When monoclinic RbK5I6 in C2/m, #12 is calculated with r²SCAN+rVV10, the volume is 43.9 Å³/atom. We ran r2SCAN on trigonal CaTiPt2Ga2 in P-3m1, #164 and found that its mean Bader basin volume (Ca) is 13.9 Å³, its mean Bader basin volume (Ti) is 10.3 Å³, its mean Bader basin volume (Pt) is 27.0 Å³ and its mean Bader basin volume (Ga) is 16.4 Å³. We ran r2SCAN on cubic HfCoRhSn in F-43m, #216 and found that its electrons per atom (filled shells, Hf 5d) is 3.1, its band centre from the Fermi level (filled shells, Hf 5d) is -3.15 eV, its electrons per atom (filled shells, Co 3d) is 7.8, its band centre from the Fermi level (filled shells, Co 3d) is -2.60 eV, its electrons per atom (filled shells, Rh 4d) is 8.4 and its band centre from the Fermi level (filled shells, Rh 4d) is -3.33 eV. When orthorhombic RhSe in Cmcm, #63 is calculated with r²SCAN+rVV10, the interband ε2 (0.5 eV) is 27, the interband ε2 (0.75 eV) is 19, the interband ε2 (1 eV) is 19, the interband ε2 (1.25 eV) is 18, the interband ε2 (1.5 eV) is 13 and the interband ε2 (2 eV) is 10.